DFT results

r2SCAN meta-GGA run on ordered IrGe0.25Si0.75 [Pm, No. 6] finished: ρ_calc = 13.24 g/cm^3, signed distance to the hull of all other phases (positive above) = 19 meV atom⁻¹, cohesive energy = 6.40 eV atom⁻¹, DOS(E_F) = 0.45 per eV per atom
HSE06 hybrid DFT run on Sc2NiLi6O7 [P-1, No. 2] finished: calculated band gap = 4.4 eV
HSE06 hybrid DFT run on MoInPbKO6 [R3, No. 146] finished: calculated band gap = 3.4 eV
r2SCAN meta-GGA run on Cu3Ge18O32 [Pm] finished: calculated band gap = 0.0 eV
r2SCAN with the gap of G0W0@r2SCAN, with independent particles run on LiAlP2S6 [P-31c], gap: G0W0 finished: largest principal refractive index in the long-wavelength limit = 2.46, single-oscillator energy E_0 = 7.3 eV
r2SCAN meta-GGA run on lead fluorobromide [Pnma, No. 62] finished: magnetic moment per atom = 0.0 μ_B/atom
r2SCAN meta-GGA run on GaSiCN [P3m1, No. 156] finished: ρ_calc = 4.78 g/cm^3, signed distance to the hull of all other phases (positive above) = 85 meV atom⁻¹, cohesive energy = 5.49 eV atom⁻¹
r2SCAN meta-GGA run on Be2Ge5N8 [Pnma, No. 62], (0 0 1) facet finished: specific surface energy = 1.2 J m⁻²
r2SCAN+rVV10 run on MgP8Te [P21/m, No. 11] finished: magnetic moment per atom = 0.0 μ_B/atom
r2SCAN meta-GGA run on Cs2TiSnW2O8(AsO4)2 [P1], (012) surface finished: specific surface energy = 0.4 J m⁻²
r2SCAN meta-GGA run on Na2MgSn [P63/mmc] finished: B_0 = 26 GPa
r2SCAN+U run on Rb3NiO4 [C2/m, No. 12] (remark: the magnetic order is undecided) finished: largest atomic magnetic moment = 0.83 Bohr magnetons, magnetisation μ_0M = 0.07 T, FM stabilisation energy against the most favourable competing order = 0.0 meV per magnetic atom
the bands' velocities (r2SCAN, with PBEsol's spin-orbit correction) run on In3Ac [P63/mmc, No. 194], spin-orbit: if heavy finished: unscreened plasma frequency ω_p from the r²SCAN functional = 3.61 eV
r2SCAN+U run on WVO4 [C2/m, No. 12] finished: largest atomic magnetic moment = 1.54 Bohr magnetons, magnetisation μ_0M = 0.00 T, FM stabilisation energy against the most favourable competing order = -7 meV per magnetic atom
r2SCAN with the gap of HSE06, with independent particles run on nickel dioxide [C2/m, No. 12], gap: HSE06 finished: thickness giving an optical density (OD) of 3 at a wavelength of 193 nm = 51 nm, 193 nm refractive index (RI) of the film = 1.35, Im(ñ) of the film at 193 nm = 2.15
r2SCAN meta-GGA run on AgScSi2O6 [C2/c] finished: B_0 = 124 GPa